DFT results

decomposition SiClI3* → SiClI2* + I* over Ni-terminated δ-Ni2Si(100), indexed with b < a < c; RPBE//rev-vdW-DF2 (remark: not checked against measurements; a bond is so stretched that an adsorbate may be little more than its pieces); surface reaction energy ΔE, each adsorbate in its own cell: -1.89 eV
SiH2CH3_ads → SiHCH3_ads + H_ads on silicon-terminated tetragonal WSi2(112); r2SCAN+rVV10//rev-vdW-DF2 (remark: not checked against measurements); surface reaction energy ΔE, each adsorbate in its own cell: -0.54 eV